Calculated properties

low-density amorphous InGaZnO4 (4.75 g/cm³), O atom (bonded to 1 In, 1 Ga and 1 Zn; 2.98 Å from the defect) at an O vacancy holding one H (charge +1; as H on metal; the missing O was bonded to 1 In and 3 Zn; nearest metals Zn at 1.9 Å, In at 1.9 Å, Zn at 2.0 Å, Zn at 3.1 Å and Zn at 3.2 Å) / HSE06 on r²SCAN geometries (remark: such values missed their lab check; a learned potential made the glass) / ¹⁷O QCC (C_Q) 4.75 MHz